[r2SCAN meta-GGA] stannite SnBeCu2S4(103) surface, outermost layer half a layer of Cu, subsurface S: average surface energy of the two slab faces = 0.62 J/m², mean tensile surface stress averaged over in-plane directions = 0.2 N/m
[r2SCAN meta-GGA] D022 Pd3V(101) surface, outermost layer half a layer of Pd, subsurface Pd and V: directionally averaged tensile surface stress = 2.2 N/m
[r2SCAN+rVV10] orthorhombic CdMg2SeS2(310) surface (Cmc2_1, orthorhombic), outermost layer MgCdSeS, subsurface MgS: surface relaxation Δz of the outer Se atoms (relative to the slab center, outward positive) = 0.23 angstrom, surface relaxation Δz of the outer Cd atoms (relative to the slab center, outward positive) = -0.55 angstrom, surface relaxation Δz of the outer S atoms (relative to the slab center, outward positive) = 0.10 angstrom, surface relaxation Δz of the outer Mg atoms (relative to the slab center, outward positive) = -0.49 angstrom
[HSE06 hybrid DFT] In3GaSb4 (P-43m), (210) surface, ending in Sb over 2 In, from the bulk band edges: E_vac − E_VBM = 4.4 eV
[HSE06 hybrid DFT] wurtzite ZnO, interstitial Al (Al_{i}) diffusion, +3 charge state (remark: In r2SCAN a form with the displaced host atom further from the guest, or the host further rearranged, lies up to 0.3 eV below the lowest compact form; this method missed its lab check): hopping barrier within the (0 0 1) plane = 1.65 eV
[r2SCAN with HSE06 band edges] orthorhombic BaB2Se6 (Cmce, orthorhombic), Sb at the Se position, 16g site at (0.21, 0.19, 0.59): no. of unpaired e⁻ (charge +1) = 0.00, no. of unpaired e⁻ (charge 0) = 1, no. of unpaired e⁻ (charge -1) = 0.00
[DD-RSH-CAM] 3R-CuYO2, Cu interstitial: donor level (1+/0) above E_v = 3.36 eV, donor ionization energy (1+/0) = 1.64 eV, acceptor ionization energy (0/1-) = 4.23 eV, acceptor level (0/1-) below E_c = 0.76 eV
[r2SCAN+rVV10] MgAu2F8 (C2/m), (001) surface, ending in AuF4 over Mg, from the bulk band edges: E_vac − E_VBM = 8.3 eV